Simulation summary

Q: What does r²SCAN+rVV10 give for the reaction Ge-O-H* + ZnEt2 → Ge-O-ZnEt* + C2H6 (next cycle's ligand exchange; following O-H* + GeCl4 → O-GeCl3* + HCl and then O-GeCl3* + H2O → O-GeCl2(OH)* + HCl and then O-GeCl2(OH)* + H2O → O-GeCl(OH)2* + HCl and then O-GeCl(OH)2* + H2O → O-Ge(OH)3* + HCl; the grafted Ge is bonded to one O of the surface) on α-cristobalite SiO2(101) with 4.9 single silanols per nm² (1.63 nm² cell)?
A: The TS bond length of the new H-C bond is 1.44 angstrom, the TS bond length of the new Zn-O bond is 2.20 angstrom, the TS bond length of the scissile O-H bond is 1.23 angstrom, the TS bond length of the scissile Zn-C bond is 2.11 angstrom and the lower bound for the imaginary frequency ν‡ at the saddle point is 1062 cm-1.

Q: What does r²SCAN+rVV10 give for the reaction AsH2C(CH3)3(g) + CH3* → AsHC(CH3)3* + CH4(g) (exchange with a surface group; the molecule's H atom bonds to the surface group's C atom, and the rest of the molecule stays on the surface) at a surface Ga atom on otherwise unpassivated GaSb(110) surface (adjacent Sb-H group, surface supercell of 1.58 nm²)?
A: The d(H–C) at the TS (bond formed) is 1.44 angstrom, the TS bond length of the As–H bond that is cleaved is 1.84 angstrom, the TS bond length of the Ga–C bond that is cleaved is 2.18 angstrom and the lower bound on the imaginary vibrational wavenumber of the transition state is 1180 cm-1.